Compound & Symmetry & Case & Theory & Remark & Result \\
\hline
strontium tungstate (SrWO$_{4}$) & No. 15 & molybdenum atom occupying a tungsten lattice site, 1 out of 4 & hybrid DFT (HSE06) & - & calculated widest DOS gap near the Fermi level E$_{F}$ 5.453 eV; calculated energy of the lowest unoccupied state relative to the highest occupied state 5.453 eV \\
LaTeCl & No. 62 & - & optB88-vdW & - & calculated widest DOS gap near the Fermi level E$_{F}$ 0.908 eV; calculated energy of the lowest unoccupied state relative to the highest occupied state 0.908 eV \\
calcium nitride bromide (Ca$_{2}$NBr) & No. 166 & neutral native bromine interstitial, +2.25% biaxial epitaxial strain on (0001) (ordered-phase indexing), 28-atom simulation cell & DFT (PBEsol) & - & calculated widest DOS gap near the Fermi level E$_{F}$ 1.302 eV; calculated energy of the lowest unoccupied state relative to the highest occupied state 1.124 eV \\
dwornikite (H$_{2}$NiSO$_{5}$) & - & neutral antisite sulfur on the nickel sublattice, supercell size: 36 atoms & DFT (PBE) & - & calculated widest DOS gap near the Fermi level E$_{F}$ 1.001 eV; calculated energy of the lowest unoccupied state relative to the highest occupied state 1.001 eV \\
LaSc$_{2}$RuO$_{6}$ & No. 146 & zirconium atom occupying a scandium lattice site (site 2 of 2), 25% Zr substitution & rev-vdW-DF2 & - & calculated widest DOS gap near the Fermi level E$_{F}$ 1.541 eV; calculated energy of the lowest unoccupied state relative to the highest occupied state 0.000 eV \\
matlockite-type SrFCl & No. 129 & - & LDA (VWN) & - & calculated widest DOS gap near the Fermi level E$_{F}$ 5.558 eV; calculated energy of the lowest unoccupied state relative to the highest occupied state 5.558 eV \\
3C-germanium carbide & - & phosphorus atom occupying a germanium lattice site, 1 out of 16 & PBEsol+D3(BJ) & - & calculated widest DOS gap near the Fermi level E$_{F}$ 1.517 eV; calculated energy of the lowest unoccupied state relative to the highest occupied state 0.000 eV \\
ordered Zr$_{0.5}$Ti$_{0.5}$S$_{2}$ & No. 164 & neutral native sulfur interstitial, supercell size: 24 atoms & r2SCAN+D3(BJ) & doubtful & calculated widest DOS gap near the Fermi level E$_{F}$ 0.458 eV \\